We ran r2SCAN on r2SCAN+rVV10 geometries on a surface Ti atom (bonded to 8 Si, and to Br of the adsorbate; 0.1 Å above the adsorbate-free surface's top heavy atom) beside reacted HBr (split into Br (on Ti) and H (on Si and Ti)) on bare TiSi2 (001) substrate (C54 phase) (adsorbed at an areal density of 0.64/nm²) (remark: the thin slab distorts; the surface is metastable, as it has a lower form; other products may be lower) and found that its Bader charge of Ti (ground state) is 1.35 e and its Bader charge of Ti (with the core hole, counting its charge) is 0.94 e.
When a Ti atom (in C6H18N3Ti; bonded to 3 N, and to O of the surface) of the adsorbed product of the step O-H* + Ti(NMe2)4 → O-Ti(NMe2)3* + HNMe2 on hydroxylated anatase TiO2(001), with 4.7 terminal OH per nm² (coverage 0.78 per nm²) is calculated with r2SCAN on r2SCAN+rVV10 geometries (remark: the real surface's full reconstruction is left out; the product may have lower forms), the Bader charge of Ti (ground state) is 2.04 e, the Bader charge of Ti (with the core hole, counting its charge) is 1.78 e and the adsorbate's gain of Bader electrons with the core hole (which overstates the charge transfer) is 0.19.
When an extra Ti atom in amorphous TaN (relaxed from the largest voids, mean over sites) is calculated with r²SCAN (remark: a learned potential made the glass), the Bader charge of Ti (at the easiest hop's saddle) is 1.56 e, the Bader volume of Ti (at the easiest hop's saddle) is 10.2 Å³, the magnetic moment of Ti (at the easiest hop's saddle) is 0.0 μB and the distance from Ti to its nearest atom (at the easiest hop's saddle) is 1.98 Å.
We ran r²SCAN on substitutional titanium in cubic Ir (space group Fm-3m, cubic) and found that its Bader charge of Ti is 1.62 e, its magnetic moment of Ti is 0.0 μB, its relaxation volume is 0.4 Å³ and its shortest Ti-Ir distance is 2.70 Å.
We ran r²SCAN on a Ti atom (bonded to 3 N at 1.99 to 2.09 Å, 2 O at 2.15 Å and 1 F at 2.42 Å; bonded to the added F; in the electrode's outer plane that the polarization points away from) at F on O's site (1.3 Å outside the electrode's outer plane that the polarization points away from) in a stack of orthorhombic Hf0.5Zr0.5O2 between TiN(111) electrodes with 5.6 more O per nm² (remark: one small model of the interface; the oxide has a head-to-head domain wall) and found that its Bader charge of Ti (ground state) is 1.75 e.
When one Ti atom on free-standing monolayer 1H-WS2 with two neighbouring empty S columns (where it lands) is calculated with r2SCAN+rVV10, the Bader charge of Ti is 1.17 e, the Hirshfeld moment of Ti is 0.00 μB, the net spin moment is 0 μB, the shortest Ti-S distance is 2.50 Å and the shortest Ti-W distance is 2.54 Å.
We ran r²SCAN on a Ti atom (bonded to 5 N at 1.93 to 2.15 Å; 2.2 Å from the defect's centre; 0.3 Å into the electrode from the electrode's outer plane) at an O vacancy (1.9 Å into the amorphous Al2O3 from the electrode's outer plane) in a stack of a-Al2O3 between two TiN(001) contacts (5.2 extra O/nm²) (remark: one small model of the interface; the stack has a lower, rebuilt form) and found that its Bader charge of Ti (ground state) is 1.89 e.
We ran r2SCAN on r2SCAN+rVV10 geometries on a surface Ti atom (bonded to 5 N, and to Cl of the adsorbate; 0.1 Å below the adsorbate-free surface's top heavy atom; one of 2 alike) beside reacted SiH2Cl2 (split into ClH2Si (on Ti) and Cl (on Ti)) on clean (100) surface of TiN (adsorbed at an areal density of 0.86/nm²) (remark: other products may be lower) and found that its Bader charge of Ti (ground state) is 1.87 e, its Bader charge of Ti (with the core hole, counting its charge) is 1.50 e and its range of the initial-state Ti 2p3/2 shifts over the like atoms (highest less lowest) is 0.29 eV.
We ran r2SCAN+rVV10 on one Ti atom on free-standing pristine monolayer 1T-PtSe2 (where it lands) and found that its Bader charge of Ti is 1.64 e, its Hirshfeld moment of Ti is 0.00 μB, its net spin moment is 0 μB, its shortest Ti-Se distance is 2.44 Å and its shortest Ti-Pt distance is 2.60 Å.
When an excess Ti atom in non-crystalline Ti35Al15N50 (largest-void insertion with ionic relaxation, mean of the per-site values) is calculated with r²SCAN (remark: a learned potential made the glass), the Bader charge of Ti (at rest) is 1.72 e, the Bader volume of Ti (at rest) is 9.3 Å³, the magnetic moment of Ti (at rest) is 0.1 μB and the distance from Ti to its nearest atom (at rest) is 1.97 Å.
We ran r²SCAN on Ti migration by the interstitial mechanism in W2N (space group I41/amd) and found that its Bader charge of Ti (at the transition state) is 1.16 e, its magnetic moment of Ti (at the transition state) is 0.0 μB, its relaxation volume (at the transition state) is 23.1 Å³, its shortest Ti-N distance (at the transition state) is 2.13 Å and its shortest Ti-W distance (at the transition state) is 2.29 Å.
We ran r2SCAN+rVV10 on isolated Ti atom on substrate-free single-layer h-BN with a 21.8° misorientation tilt boundary of pentagons and heptagons having homonuclear N-N bonds (relaxed adsorption geometry, approach from above) and found that its Bader charge of Ti is 0.38 e, its Hirshfeld moment of Ti is 3.22 μB, its net spin moment is 4 μB, its shortest Ti-N distance is 2.46 Å and its shortest Ti-B distance is 2.50 Å.
When Ti replacing Ta at the coherent twin interface with (112) twin plane in cubic Ta (space group Im-3m, cubic) (after a lateral shift from the ideal structure) is calculated with r²SCAN, the Bader charge of Ti (on the site nearest the fault plane) is 1.05 e, the distance from Ti to its nearest atom (on the site nearest the fault plane) is 2.801 Å, the Bader charge of Ti (far from the fault) is 1.05 e, the distance from Ti to its nearest atom (far from the fault) is 2.868 Å and the relaxation volume (far from the fault) is -1.0 Å³.
We ran r²SCAN on Ga-site Ti at the (0001) ESF in hexagonal GaN (space group P63mc, hexagonal) (in the q = +1 charge state) and found that its Bader charge of Ti (on the site nearest the fault plane) is 2.04 e, its distance from Ti to its nearest atom (on the site nearest the fault plane) is 1.926 Å, its Bader charge of Ti (far from the fault) is 2.05 e and its distance from Ti to its nearest atom (far from the fault) is 1.929 Å.
We ran r2SCAN on r2SCAN+rVV10 geometries on a Ti atom (in C6H23HfN6Ti; bonded to 5 N) of the adsorbed product of the step Hf-N-H* + Ti(NMe2)4 → Hf-N-Ti(NMe2)3* + HNMe2 (earlier: HfCl4 binds at N-H and loses Cl as HCl, then NH3 replaces the grafted group's Cl with NH2, releasing HCl (three times)) on Si3N4(0001) (β phase, NH2: 6.0 nm⁻², NH: 6.0 nm⁻²) (adsorbed at an areal density of 0.67/nm²) (remark: the product may have lower forms) and found that its Bader charge of Ti (ground state) is 2.07 e, its Bader charge of Ti (with the core hole, counting its charge) is 1.79 e and its adsorbate's gain of Bader electrons with the core hole (which overstates the charge transfer) is 0.15.
When Ti replacing Ru at the coherent twin interface with (10-11) twin plane in hexagonal Ru (space group P63/mmc, hexagonal) is calculated with r²SCAN, the Bader charge of Ti (on the tighter site in the fault plane) is 1.42 e, the distance from Ti to its nearest atom (on the tighter site in the fault plane) is 2.517 Å, the Bader charge of Ti (far from the fault) is 1.45 e, the distance from Ti to its nearest atom (far from the fault) is 2.662 Å and the relaxation volume (far from the fault) is 1.9 Å³.
When substitutional Ti on the Ru site at the [001](110) unstable stacking fault in cubic RuAl (space group Pm-3m, cubic) is calculated with r²SCAN (remark: this method probably overstates the magnetism), the Bader charge of Ti (on the site nearest the fault plane) is 1.24 e, the distance from Ti to its nearest atom (on the site nearest the fault plane) is 2.583 Å, the Bader charge of Ti (far from the fault) is 1.26 e and the distance from Ti to its nearest atom (far from the fault) is 2.726 Å.
We ran r2SCAN+rVV10 on one Ti atom on free-standing monolayer 1T-TiS2 with one S vacancy in the upper face (where it lands from below) and found that its Bader charge of Ti is 1.46 e, its shortest Ti-S distance is 2.24 Å and its shortest Ti-Ti distance is 3.21 Å.
When single Ti atom on freestanding 1H-MoS2 monolayer with two adjacent S column vacancies (four S atoms missing) (at its adsorption site) is calculated with r2SCAN+rVV10, the Bader charge of Ti is 1.19 e, the Hirshfeld moment of Ti is 0.00 μB, the net spin moment is 0 μB, the shortest Ti-S distance is 2.48 Å and the shortest Ti-Mo distance is 2.51 Å.
We ran r²SCAN on a Ti atom (bonded to 3 O at 1.92 to 2.08 Å and 4 N at 2.24 to 2.37 Å; bonded to the added O; 0.6 Å outside the electrode's outer plane) at interstitial O (1.7 Å into the amorphous ZrO2 from the electrode's outer plane) in a stack of a-ZrO2 between two TiN(001) contacts (5.2 extra O/nm²) (remark: one small model of the interface; includes a wider rearrangement of the stack; atoms move off their sites) and found that its Bader charge of Ti (ground state) is 2.15 e.
When a surface Ti atom (bonded to 6 O; 3.5 Å below the surface's top heavy atom; one of 4 alike) of hydroxylated tetragonal SrTiO3(001), SrO-ended, with 3.3 OH that bridge two Sr and 3.3 lattice OH per nm² is calculated with r2SCAN on r2SCAN+rVV10 geometries (remark: the real surface's full reconstruction is left out; the surface is metastable, as it has a lower form), the Bader charge of Ti (ground state) is 2.27 e and the Bader charge of Ti (with the core hole, counting its charge) is 2.06 e.
We ran r²SCAN on substitutional titanium in cubic Mo (space group Im-3m, cubic) and found that its Bader charge of Ti is 1.21 e, its magnetic moment of Ti is 0.0 μB, its relaxation volume is -0.3 Å³ and its shortest Ti-Mo distance is 2.74 Å.
We ran r²SCAN on a titanium interstitial defect in trigonal Ta2N (space group P-31m, trigonal) and found that its Bader charge of Ti is 0.69 e, its magnetic moment of Ti is 0.0 μB, its relaxation volume is 21.1 Å³, its shortest Ti-N distance is 1.98 Å and its shortest Ti-Ta distance is 2.16 Å.
We ran r²SCAN on a Ti atom (bonded to 5 N at 2.05 to 2.15 Å and 1 O at 2.21 Å; in the electrode's outer plane) in a stack of a-Ta2O5 between two TiN(001) contacts (remark: one small model of the interface) and found that its Bader charge of Ti (ground state) is 1.92 e.
When a Ti atom (bonded to 4 Br) of gaseous titanium tetrabromide (TiBr4) (free gas-phase molecule) is calculated with r2SCAN on r2SCAN+rVV10 geometries, the Bader charge of Ti (ground state) is 1.83 e and the Bader charge of Ti (with the core hole, counting its charge) is 1.53 e.
When vacancy-mediated titanium diffusion in cubic Cu (space group Fm-3m, cubic) (occupying the Cu lattice site, associated with a missing Cu atom) is calculated with r²SCAN, the Bader charge of Ti (at the transition state) is 1.42 e, the magnetic moment of Ti (at the transition state) is 0.0 μB, the relaxation volume (at the transition state) is 2.6 Å³ and the shortest Ti-Cu distance (at the transition state) is 2.51 Å.
We ran r²SCAN on a Ti atom (bonded to 5 N at 1.94 to 2.15 Å; 2.3 Å from the defect's centre; in the electrode's outer plane) at an O vacancy (2.0 Å into the monoclinic HfO2(010) from the electrode's outer plane) in a stack of metal-insulator-metal stack of monoclinic (010) HfO2 with (001) TiN electrodes and an additional oxygen dose of 3.7 × 10¹⁴ atoms/cm² (remark: one small model of the interface; a lower structure may be missing) and found that its Bader charge of Ti (ground state) is 1.83 e.
We ran r²SCAN on an extra Ti atom in amorphous Ta36Si14N50 (relaxed from the largest voids, mean over sites) (remark: a learned potential made the glass) and found that its Bader charge of Ti (at the easiest hop's saddle) is 1.69 e, its Bader volume of Ti (at the easiest hop's saddle) is 9.8 Å³, its magnetic moment of Ti (at the easiest hop's saddle) is 0.2 μB and its distance from Ti to its nearest atom (at the easiest hop's saddle) is 1.92 Å.
When Ti on Hf's site next to interstitial H in monoclinic HfO2 (space group P21/c) (charge +1, atom: Ti with 7 O at 1.86 to 2.33 Å and 1 H at 2.30 Å, part of the defect) is calculated with r²SCAN, the Bader charge of Ti (ground state) is 2.30 e.
When an excess Ti atom in non-crystalline Ta75Si25 (largest-void insertion with ionic relaxation, mean of the per-site values) is calculated with r²SCAN (remark: a learned potential made the glass), the Bader charge of Ti (at rest) is 0.93 e, the Bader volume of Ti (at rest) is 10.8 Å³, the magnetic moment of Ti (at rest) is 0.0 μB and the distance from Ti to its nearest atom (at rest) is 2.49 Å.
We ran r2SCAN (VASP) on Ge-site Ti at the (111) ESF in cubic Ge (space group Fd-3m, cubic) (in the q = 0 charge state) and found that its Bader charge of Ti (on the site nearest the fault plane) is 1.3 e, its shortest Ti-Ge distance (on the site nearest the fault plane) is 2.522 Å, its displacement of Ti off its site (on the site nearest the fault plane) is 0.05 Å, its Bader charge of Ti (far from the fault) is 1.3 e, its shortest Ti-Ge distance (far from the fault) is 2.522 Å and its displacement of Ti off its site (far from the fault) is 0.01 Å.
When titanium diffusing interstitially in orthorhombic MoN (space group Pnma, orthorhombic) (axes b < c < a) is calculated with r²SCAN, the Bader charge of Ti (in the lowest state) is 1.33 e, the magnetic moment of Ti (in the lowest state) is 0.0 μB, the relaxation volume (in the lowest state) is 18.7 Å³, the shortest Ti-N distance (in the lowest state) is 1.89 Å and the shortest Ti-Mo distance (in the lowest state) is 2.30 Å.